First-principles data

Crystal	Space group	Case	Method	Remark	Result
Mn-Co-Ga compound Mn3Co4Ga	I4/mmm, no. 139	(100) surface plane, 7.9 Å slab	HSEsol	-	calculated band gap Eg 0.00 eV
Ga5AlAs2Sb4	Cm, no. 8	neutral gallium-on-arsenic antisite (Ga_As) (next to 4 Ga), 36-atom simulation cell	HSE06 hybrid DFT	-	calculated largest gap near EF 0.461 eV; calculated energy of the lowest unoccupied state relative to the highest occupied state 0.000 eV
Pd-Ga-Al compound Pd6Ga8Al	R-3, no. 148	(10-11) surface plane, 11.7 Å slab	HSE06 hybrid DFT	doubtful: it includes the strain energy of another functional's geometry	specific surface energy 1.30 J/m^2
GaAlAsSb	R3m, no. 160	-	HSE06 hybrid DFT	-	conduction-band effective mass 0.08 m_0
FrLi2As (francium lithium arsenide)	Pmmn, no. 59	-	BLYP	-	minimum optical phonon frequency ω_min at the Γ point (imaginary modes negative) 23.18 cm^-1
La4GeP2Se	P2/m, no. 10	neutral lanthanum interstitial (La_i), 32-atom simulation cell	r2SCAN meta-GGA	-	DOS within ~0.4 eV of EF 0.296 states/eV per atom
CdHg4Se3Te2	Cm, no. 8	neutral mercury vacancy (V_Hg) (site 1 of 4), 30-site supercell, all Δμ = 0 relative to the elemental phases	BLYP	doubtful	E_f 2.14 eV
Ti-V-Ir compound Ti2V2Ir	I4/mmm, no. 139	(110) surface plane, 4.3 Å slab	DFT (PBEsol)	-	electron work function 4.38 eV
BeZn3TeS3	R3m, no. 160	-	DFT (PBEsol)	-	volume 19.9 Å³/atom
Cs4Pb4I9Br3	Pm, no. 6	-	DFT (PBEsol)	-	harmonic average of the effective mass of holes over crystal directions 1.049 m_0; energy relative to the composition-weighted average of CsPbBr3 and CsPbI3 in their Pnma forms 7.960 meV/atom
Sc2AsS	R-3m, no. 166	lanthanum at the scandium position (La_Sc), 1 out of 14	HSE06 hybrid DFT	-	substitutional energy 0.14 eV
(100)-oriented CdHg4Se4Te surface	I-4m2, no. 119	8.8 Å slab	SCAN+rVV10	-	ionization potential (IP) 5.34 eV
TiMoC	I41md	(110) surface, 7.5 Å film	HSE06 hybrid DFT	-	calculated band gap Eg 0.00 eV
ScIn2N3 (scandium indium nitride)	Immm, no. 71	neutral scandium-on-indium antisite (Sc_In), 30-site supercell, all Δμ = 0 relative to the elemental phases	PET-OMat-S+D3(BJ) (machine-learned potential)	-	E_f -4.44 eV
FeZnSnO4 (iron zinc tin oxide)	Imma, no. 74	-	DFT (PBEsol)	-	DOS within ~0.4 eV of EF 0.367 states/eV per atom; spin polarisation in the vicinity of the Fermi level -93.21 %; largest single-site spin moment (m_max) 3.532 μB
(100)-oriented Ga2AsSb surface	P2_1, no. 4	7.6 Å slab	BEEF-vdW	-	ionization potential (IP) 4.47 eV